{"formula": "Ir2 La5 Sb1", "sg": "I4/mcm", "xc": "DFT-r2SCAN", "N(E_F) [per eV per atom]": 0.78}
{"formula": "Ag1 F4 O1 V1", "sg": "P21/c", "xc": "DFT-r2SCAN", "G-modulus [GPa]": 11.7, "Young's modulus [GPa]": 30.6, "negative ratio of transverse to axial strain": 0.31, "volumetric mass density [g/cm3]": 4.56, "modulus of hydrostatic compression [GPa]": 26.1, "elastic anisotropy index Aᵁ": 0.68}
{"formula": "spinel Sn3N4", "xc": "DFT-r2SCAN", "conduction-band density-of-states effective mass [mₑ]": 0.12, "N_C (300 K) [per cm³]": 1e+18, "E_CB2 − E_CB1 [eV]": 1.26, "hole effective mass m_h* [mₑ]": 2.3, "hole DOS effective mass [mₑ]": 15, "VB effective density of states at 300 K [per cm³]": 1.4e+21}
{"formula": "Ba3 Bi2 Ca1 O9", "sg": "P-3m1", "xc": "r2SCAN shifted to the HSE06 gap", "ordinary index n_o at 589 nm (E ⊥ c)": 2.37, "refractive index n_c at 589 nm": 2.40}
{"formula": "C2H8Cl2N4NiS2", "sg": "Cc", "xc": "r2SCAN+rVV10", "number of electrons in occupied 3d states per Ni atom": 8.4, "Ni 3d-band center vs. VBM (occupied states) [eV]": -2.31, "number of electrons in occupied 2p states per C atom": 1.9, "C 2p-band center vs. VBM (occupied states) [eV]": -6.52, "number of electrons in occupied 2p states per N atom": 4.1, "N 2p-band center vs. VBM (occupied states) [eV]": -6.31}
{"formula": "TaAsO4", "sg": "P-1", "xc": "DFT-r2SCAN", "conduction-band density-of-states effective mass [mₑ]": 1.7, "N_C (300 K) [per cm³]": 5.6e+19, "E_CB2 − E_CB1 [eV]": 0.19, "hole effective mass m_h* [mₑ]": 2.5, "hole DOS effective mass [mₑ]": 2.7, "VB effective density of states at 300 K [per cm³]": 1.1e+20}
{"formula": "Bi2 F8 Ra1", "sg": "C2/m", "xc": "r2SCAN+SOC", "spin-splitting energy ΔE (VB) [meV]": 0.00, "valence-band spin-splitting coefficient α [eV Å]": 0.00, "conduction band spin-splitting energy [meV]": 0.00, "conduction band spin splitting parameter α_c [eV Å]": 0.00}
{"formula": "Al1 Cu4 Y5", "sg": "P4/mmm", "xc": "DFT-r2SCAN", "ε_2^inter(3 eV)": 9.4, "ε_2^inter(5 eV)": 7.6}
{"formula": "PbC2O4·2H2O", "sg": "Pnma", "xc": "r2SCAN+rVV10", "m_h* along b [mₑ]": 1.1, "c-axis hole effective mass [mₑ]": 3.1, "m_h* along a [mₑ]": 8.5}
{"formula": "Li1 O3 Ta1", "sg": "P4mm", "experiment": "Li1 O3 Ta1 (R3c): smallest direct gap = 4.9 eV (298 K)", "xc": "DFT-r2SCAN", "computed minimum direct band gap with spin-orbit coupling [eV]": 3.74}
{"formula": "C2 Co1 Mn1 Sc1", "sg": "I-4m2", "xc": "DFT-r2SCAN", "absorption cross section per particle volume (C_abs/V) for a small sphere immersed in water, 400 to 700 nm [μm²/μm³]": 17, "absorption cross section per particle volume (C_abs/V) for a small sphere immersed in water, 700 to 1350 nm [μm²/μm³]": 5.9}
{"formula": "Cr6GaAs", "sg": "R-3", "xc": "DFT-r2SCAN", "(ρλ)_max (worst transport axis) [×10⁻¹⁶ Ω m²]": 186}
{"formula": "N1 Sn1 Y2", "sg": "R-3m", "xc": "DFT-r2SCAN", "(ρλ)_max (worst transport axis) [×10⁻¹⁶ Ω m²]": 69.6}
{"formula": "ordered MoAs1.5P0.5", "sg": "Cm", "xc": "DFT-r2SCAN", "average QTAIM atomic volume of Mo [Å³]": 13.9, "average QTAIM atomic volume of As [Å³]": 17.8, "average QTAIM atomic volume of P [Å³]": 16.8}
{"formula": "La1 Rh1 Te1", "sg": "P3m1", "xc": "DFT-r2SCAN", "shortest Rh–Te distance [Å]": 2.63, "shortest La–Rh distance [Å]": 3.21}
{"formula": "Ag1 Ge1 Li4", "sg": "Cmcm", "xc": "DFT-r2SCAN", "Li–Li nearest-neighbor distance [Å]": 2.46, "shortest Ag–Ge distance [Å]": 2.66}